1. BaPdZn2(11-20) in #160, film thickness 8.8 Å: r²SCAN DOS within ~0.2 eV of EF 0.588 states/eV per atom
2. TiRuSi in #62, neutral vacancy on the titanium sublattice, 24-atom supercell, referenced to the pure elements: GGA-PBEsol formation energy E_f 4.05 eV
3. GeSiC(100) in #109, film thickness 10.0 Å: HSE work function Φ 4.60 eV
4. CsNa2TaS4 in #121: GGA-PBEsol incompressibility 22 GPa
5. ordered Mg0.75Zn0.25Au in #123: GGA-PBEsol elastic stiffness constant C33 117.1 GPa, elastic stiffness constant C44 59.64 GPa, Poisson's ratio (Hill) 0.360, longitudinal wave velocity of the polycrystalline aggregate 3.534 km/s, vt (polycrystal) 1.652 km/s, θD^el 216.4 K
6. In5Ga3Te2Se6 in #8, two-dimensional structure, N = 2 layers: HSE06+D3 calculated electronic band gap 1.86 eV
7. Hf2CrRh(110) in #123, film thickness 9.0 Å: HISS calculated electronic band gap 0.00 eV
8. Nb2PdS6 in #12: optB88-vdW (remark: doubtful: it includes the strain energy of another functional's geometry) formation enthalpy -1.00 eV per atom